Computed values

triclinic Ni4P4Ti5 in P-1, cobalt on the nickel site (Co_{Ni}), 1/8 substitution by r2SCAN+rVV10 → electronic DOS in a window of about ±0.4 eV centered on the Fermi energy 0.661 states/eV per atom
orthorhombic Au4InZn3 in Pmma, aluminum on the indium site (Al_{In}), 1/4 substitution by HSE06 → electronic DOS in a window of about ±0.4 eV centered on the Fermi energy 0.210 states/eV per atom
GeSiN2O in Cc by r²SCAN → volume 12.8 Å^3/atom
tetragonal CuFe3Pt4 in P4/mmm, manganese on the iron site (Mn_{Fe}) (site 2 of 2), 16.7% Mn-doped by r²SCAN → electronic DOS in a window of about ±0.4 eV centered on the Fermi energy 0.599 states/eV per atom, spin polarisation near the Fermi level -38.24 %, net μ_spin per cell 22.24 μB, maximum site-projected spin moment 3.858 μB
orthorhombic Ag2Ca in Imma, yttrium on the calcium site (Y_{Ca}), 1/8 substitution by optB86b-vdW (remark: doubtful: it includes the strain energy of another functional's geometry) → energy of substitution 0.12 eV
orthorhombic ordered Ba0.5Sr0.5Ir in Pmc2_1 by r²SCAN → volume 29.3 Å^3/atom
triclinic AgBi2Cu3O8 in P-1 by SevenNet-0 (machine-learned potential) → Hill shear modulus 36.49 GPa, E_VRH 99.67 GPa, largest normal-mode wavenumber at the simulation cell's Brillouin-zone center 524.5 1/cm, energy of mixing ΔE_mix (reference states: Cu2BiO4 and Ag2BiO4, both in space group I41/a) 12.79 meV/atom, Poisson's ratio (Voigt–Reuss–Hill average) 0.366, v_L (polycrystal) 4.612 km/s
tetragonal Al3CoPd2 in P4/mmm, iron on the cobalt site (Fe_{Co}), 1/4 substitution by r²SCAN (remark: doubtful) → lattice parameter along the a axis 2.927 Å, cell length c 9.342 Å, ⟨d_NN⟩ (dopant site, 8-fold coordination) 2.490 Å, ΔV_atom/V_atom 0.294 %
tetragonal InLa6Zn(100) surface in I4/mmm, 7.9 Å thick by r²SCAN → electronic DOS in a window of about ±0.2 eV centered on the Fermi energy 1.105 states/eV per atom
rhombohedral AlGa3Mn3O12Y in R-3 by r²SCAN (remark: not the ground state) → hole eff. mass (directional harmonic avg.) 3.716 mₑ, Hill shear modulus 117.4 GPa, E_VRH 299.8 GPa, maximum site-projected spin moment 3.466 μB, energy of mixing ΔE_mix (reference states: YMn3Al4O12 and YMn3Ga4O12, both in space group Im-3) 2.731 meV/atom, Poisson's ratio (Voigt–Reuss–Hill average) 0.277
elpasolite F6NaNiRb2(110) surface, 5.9 Å thick by GGA-PBEsol → surface energy per unit area 0.39 J/m²
monoclinic AgF4NaO4V2 in P2/c, molybdenum on the vanadium site (Mo_{V}), 1/8 substitution by r²SCAN → net μ_spin per cell 1 μB, maximum site-projected spin moment 0.753 μB